Simulation summary

transition-state structure for vapor-phase formation of H2 and SiF(OSiH3)3 from HF and SiH(OSiH3)3, singlet path; second reactant: a molecular model of a hydride; surface modeled: silica by ωB97X-D3(BJ) → length of the developing silicon–fluorine bond 2.03 Å, Mayer bond order (MBO) of the Si–F bond being formed 0.46
amorphous phase of In-Ga-Zn-O with 3:1:2 cation stoichiometry, Ga atom (with a share of the trapped electrons; neighbours O at 1.88, 1.88 and 1.94 Å; nearest metal In at 2.84 Å; 1.5 Å from the defect) at an O vacancy (charge 0; the missing O was bonded to 2 In and 1 Ga; nearest metals Ga at 1.5 Å, In at 1.8 Å, In at 2.5 Å, Ga at 3.4 Å and Zn at 3.5 Å) by DFT-r2SCAN (remark: a learned potential made the glass) → excess s-electron population in the atomic sphere over that of the same atom in the absence of the defect 0.08
substitutional Ta at a lattice site 2.3 Å below the stepped Mo(321) surface by r2SCAN+rVV10 on rescaled rev-vdW-DF2 geometries (remark: the same calculation in rev-vdW-DF2 missed its lab check on pure metals) → substitutional formation energy E_form (Ta supplied by solid tantalum, Mo removed to solid molybdenum) -0.56 eV, segregation energy relative to the equivalent site 4.0 Å below the surface (negative if this site is favored) -0.02 eV
production of CH3⁻ plus CH3CHNCH(CH3)2 by dissociative attachment of a free electron to vapor-phase NiPr2, parent molecule: diisopropylaminyl radical by ωB97M-V//ωB97X-D3(BJ) (remark: not checked against measurements) → 0 K thermochemical threshold energy 0.74 eV
gas-phase reaction TaH5 + NH3 → TaH4(NH2) + H2 by ωB97M-V//PBE0-D3(BJ) (remark: not checked against measurements) → reaction enthalpy at 298 K -138.6 kJ/mol, ΔrG (298 K, 1 bar) -131 kJ/mol, ΔrG (500 K, 1 bar) -127 kJ/mol, ΔrG (700 K, 1 bar) -124 kJ/mol
clean Cu(111), full inhibitor layer of benzaldehyde (bound by benzaldehyde → C7H5O* + ½ H2), 1.48 nm² supercell, coverage of 4.7 molecules/nm² by optB88-vdW//r2SCAN+rVV10 (remark: r2SCAN+rVV10 missed its lab check on layers' densities and losses; the full layer is unfavourable at 200 °C and 100 Pa; this layer may not form) → total reaction energy of the layer divided by its number of molecules -0.25 eV, ΔEr of re-attaching the weakest-held molecule -0.04 eV
N occupying the oxygen site in amorphous 2:2:1 In-Ga-Zn oxide, parent site O, CN = 3: Ga (1.79 Å), In (2.10 Å), In (2.12 Å) by HSE06 (relaxed in HSE06) (remark: a learned potential made the glass; not checked against measurements, and a related check on crystals missed; the RPA puts such levels lower in energy; one site in one model) → transition level ε(+/-) measured down from the CBM 1.14 eV
amorphous In-Zn oxide (In:Zn = 1:2), 24 In atoms, defect-free, quenched sample 1 by r2SCAN with semicore states (remark: such values missed their lab check, which had only other elements; a learned potential made the glass) → absolute indium-115 quadrupolar coupling C_Q averaged over all indium atoms 227 MHz, magnitude of the ¹¹⁵In quadrupole coupling constant C_Q averaged over the 13 atoms with 5 O nearest neighbors 234 MHz, magnitude of the ¹¹⁵In quadrupole coupling constant C_Q averaged over the 11 atoms with 6 O nearest neighbors 217 MHz
surface reaction Al(CH3)3* + TiBr4* → Al(CH3)3Br* + TiBr3* on the Al-terminated γ-TiAl(110) surface by harmonic transition-state theory on RPBE//rev-vdW-DF2 (remark: may include the slab's own magnetism; the path may rise further; a much lower path may exist; only an estimate, as no saddle converged) → log10 of the forward rate coefficient in s⁻¹ per surface site at 200 °C, for unit coverages of the reactants -16.3, log10 of the forward rate coefficient in s⁻¹ per surface site at 300 °C, for unit coverages of the reactants -11.3, log10 of the forward rate coefficient in s⁻¹ per surface site at 400 °C, for unit coverages of the reactants -7.8, log10(k_rev/s⁻¹) at 300 °C, per site at unit coverages -11.7
the gas-phase dissociative electron attachment e⁻ + PCl2(NHtBu) → PCl2⁻ + NHtBu by ωB97M-V//ωB97X-D3(BJ) (remark: not checked against measurements) → 0 K thermochemical threshold energy 1.73 eV
Si0.5Ge0.5(100)-(2×1) slab with one Cl adsorbed on each atom of the surface dimers, reaction SiH3Me → SiH2Me* + H* (SiH3Me = methylsilane), cell footprint 1.22 nm² by rev-vdW-DF2//r2SCAN+rVV10 (remark: not checked against measurements; one random arrangement of the alloy) → reaction energy before product desorption, relative to the separated reactants 0.39 eV
adsorbed Bi atom (Bi_ad) on free-standing monolayer 1T-ZrSe2 by DFT-HSE06 → stable charge state at midgap Fermi level 1 e, largest stable q (signed) 2 e, minimum stable defect charge q_min 0.00 e
one Au atom on free-standing pristine monolayer 1H-MoS2, at 2% biaxial tension, where it lands, in a periodic sheet of 81 atoms by r2SCAN+rVV10 → HOMO energy referenced to vacuum at the atom-bearing face -5.26 eV, bottom empty electronic level, measured from the vacuum level on the side where the atom sits -4.80 eV
gas-phase abstraction Ru(PhEt)(chd) + CH3 → Ru(cyclo[CH2CHCHCHCHCH])(PhEt) + CH4, PhEt: ethylbenzene, chd: 1,3-cyclohexadiene by r2SCAN-D4//ωB97X-D3(BJ) (remark: the same calculation in ωB97M-V missed its lab check on activation energies) → ΔH‡(298 K) relative to separated reactants on the doublet surface 18.1 kJ/mol
P42/nmc-phase ZrO2 whose cation sites are 3.12% Sr and whose O sites are 1.56% vacant, the vacancies compensating the dopant, εxx = εyy = +1% referred to the polar phase's (001) plane, this phase's own lowest-energy orientation, one SQS realization, Zr31SrO63 by DFT-PBEsol (remark: the same calculation in r2SCAN+rVV10 missed its lab check; the tetragonal cell is distorted, and is tetragonal only on average; linear only in small fields; functionals disagree widely) → εr^S (static, mean) 99.3, out-of-plane static permittivity at fixed strain, fourfold axis in plane 48.5, lowest principal clamped static permittivity ε^S 21.0, ε2^S (static, ε1^S ≤ ε2^S ≤ ε3^S, principal values) 47.9, maximum principal static dielectric constant, strain-clamped 229.1
YRhIn (P-62m), cell and coordinates from the r²SCAN meta-GGA by r2SCAN+SOC → Sharvin conductance per unit area through the (0001) plane 0.475 ×10¹⁵ S/m², Sharvin conductance per unit area through the (10-10) plane 0.299 ×10¹⁵ S/m², Sharvin conductance per unit area through the (11-20) plane 0.303 ×10¹⁵ S/m², Sharvin conductance per unit area through the (10-11) plane 0.470 ×10¹⁵ S/m²